DFT results

Within PET-MAD (a learned potential), Si hopping along Si²⁺-O-Si²⁺ at a Si(001)/SiO2 interface, model A (across 7: Si-O-Si 138°) is found to have a defect formation energy E_form, taking the atom in crystalline silicon as the reference of 2.73 eV and a reaction energy ΔE for the diffusion step of 0.00476 eV.